DFT results

Formula; Case; Theory; Remark; V_O filling energy per ½N₂ (charge 0 vacant, -1 occupied, εF at the CBM, negative if energy is released) [eV]; V_O filling energy per ½N₂ (charge +2 vacant, -1 occupied, εF at the CBM, negative if energy is released) [eV]
N_O defect in amorphous InGaZnO₄; O site with d(O–Zn) = 1.91 Å and d(O–In) = 2.09, 2.18, 2.27 Å in the defect-free cell; DFT-r2SCAN; "a learned potential made the glass; not checked against measurements, and a related check on crystals missed; one site in one model"; 0.23; -0.60